First-principles data

monoclinic HfO2 (-111), hydroxylated to 2.3 terminal and 2.3 bridging OH per nm², with 4.6 HCl adsorbed per nm², surface unit cell of 1.31 nm² by HSE06//r²SCAN+rVV10 → change in vacuum level on surface modification, aligned to the potential in the slab interior 1.21 eV
α-Al2O3(0001) (initially bare) after replacement of 0.7 O/nm² with 2 F per O, surface unit cell of 1.37 nm² by r²SCAN+rVV10 → change in vacuum level on surface modification, aligned to the potential in the slab interior 0.56 eV
AlN(10-10), with one OH on each top Al and one H on each top N, after replacing 6.5 OH per nm² by Cl, surface unit cell of 0.93 nm² by r²SCAN+rVV10 (remark: the starting surface has a lower form) → change in vacuum level on surface modification, aligned to the potential in the slab interior 1.59 eV
initially bare anatase TiO2(101), after replacing 5.2 O per nm² by S, surface unit cell of 1.16 nm² by rev-vdW-DF2//r²SCAN+rVV10 → change in vacuum level on surface modification, aligned to the potential in the slab interior 0.64 eV
SiO2(0001) α-quartz slab, initially clean with siloxane termination, following replacement of oxygen by fluorine (2.8 O nm⁻², 2 F for each), surface unit cell of 1.44 nm² by rev-vdW-DF2//r²SCAN+rVV10 (remark: a rebuilt layer, which a real surface needn't reach) → change in vacuum level on surface modification, aligned to the potential in the slab interior 0.36 eV
reconstructed clean β-Si3N4(0001) surface after replacement of 2.7 N atoms per nm² with 3 Cl each, surface unit cell of 1.50 nm² by HSE06//r²SCAN+rVV10 (remark: a rebuilt layer, which a real surface needn't reach) → change in vacuum level on surface modification, aligned to the potential in the slab interior 0.15 eV
initially bare MgO(100), after adsorbing 11.4 HBr per nm², 1.41 nm² cell by rev-vdW-DF2//r²SCAN+rVV10 (remark: a rebuilt layer, which a real surface needn't reach) → change in vacuum level on surface modification, aligned to the potential in the slab interior 2.33 eV
hydroxylated wurtzite ZnO(0001) with 5.6 bridging OH per nm², after replacing 1.8 OH per nm² by Cl, surface unit cell of 1.08 nm² by HSE06//r²SCAN+rVV10 (remark: a rebuilt layer, which a real surface needn't reach; the polar slab has an unscreened field) → change in vacuum level on surface modification, aligned to the potential in the slab interior 1.45 eV
H-terminated Si(111) (one H per top Si atom) with 10.4 H per nm² additionally adsorbed, surface unit cell of 1.15 nm² by rev-vdW-DF2//r²SCAN+rVV10 (remark: a rebuilt layer, which a real surface needn't reach; r2SCAN+rVV10 missed its lab check on level shifts) → change in vacuum level on surface modification, aligned to the potential in the slab interior -0.05 eV
a rearranged form of bare β-Ga2O3(010), after adsorbing 10.2 HBr per nm², 1.37 nm² cell by HSE06//r²SCAN+rVV10 (remark: a rebuilt layer, which a real surface needn't reach) → change in vacuum level on surface modification, aligned to the potential in the slab interior 0.24 eV
rearranged fluorinated (-111)-oriented monoclinic ZrO2 surface with F, after adsorption of 1.5 × 10¹⁴ HF molecules/cm², surface unit cell of 1.33 nm² by HSE06//r²SCAN+rVV10 → change in vacuum level on surface modification, aligned to the potential in the slab interior -0.05 eV